Computed values

## Tl₂Nb₃Br₉ in C2/m
r2SCAN+rVV10 results
electron mass (at 11° from [101]): 6.6 m_e
electron mass (at 4° from [10−1]): 12 m_e
electron mass (along b): 12 m_e

## AcRh₂O₆ in P3̄1m
DFT (r2SCAN) results
electron mass (in the ab plane): 9.2 m_e